Computed values

With DFT-PBE, we obtain for ZrNbMo2N4 (space group P2/m) (biaxially strained by -0.75% in the (001) plane) a density of states within about 0.2 eV of the Fermi level of 0.315 states/eV per atom.
With DFT-r2SCAN, we obtain for Cu2CoSnSe4 (space group I-42m) (+1.2% biaxial strain in the (110) plane) a density of states within about 0.2 eV of the Fermi level of 0.167 states/eV per atom, a spin polarisation near the Fermi level of -0.03 % and a largest spin moment on one atom of 2.220 μB.
Calculations on Nb3CN2 (space group P-3m1) with DFT-r2SCAN yield a density of states within about 0.2 eV of the Fermi level of 0.424 states/eV per atom.
With DFT (LDA), we obtain for PtPdGe2 (space group P2_1/m) (+1.5% uniaxial strain parallel to [010]) a density of states within about 0.2 eV of the Fermi level of 0.261 states/eV per atom.
With WC, we obtain for La4Se3S (space group Pm-3m) (remark: doubtful) a density of states within about 0.2 eV of the Fermi level of 0.633 states/eV per atom.
With rSCAN, we obtain for Sr2RuO2S2 (space group Imm2) (biaxially strained by +2% in the (001) plane) (remark: doubtful: the average over energy may be far from the value at the Fermi level itself, and can even change the other way) a density of states within about 0.2 eV of the Fermi level of 0.547 states/eV per atom.
Calculations on Ti2NbCN2 (space group Imm2) with DFT-PBEsol yield a density of states within about 0.2 eV of the Fermi level of 0.367 states/eV per atom.
Calculations on Hf4PtZn (space group C2/m) with DFT-PBEsol yield a density of states within about 0.2 eV of the Fermi level of 0.623 states/eV per atom.
Calculations on hexagonal tungsten mononitride (space group P-6m2) with DFT (LDA) yield a density of states within about 0.2 eV of the Fermi level of 0.483 states/eV per atom and a mean Fermi velocity of 7.372 10⁵ m/s.
Calculations on FeCoB2 (space group P2_1/m) ([100] axis strained by +3%, remaining dimensions unchanged) with DFT (LDA) yield a density of states within about 0.2 eV of the Fermi level of 0.641 states/eV per atom, a spin polarisation near the Fermi level of -66.64 % and a largest spin moment on one atom of 1.284 μB.
With AM05, we obtain for Mo2Co (space group Fm-3m) a density of states within about 0.2 eV of the Fermi level of 1.292 states/eV per atom.
Calculations on Ni3Zn3Ge2 (space group Pm) with DFT-PBE yield a density of states within about 0.2 eV of the Fermi level of 0.386 states/eV per atom.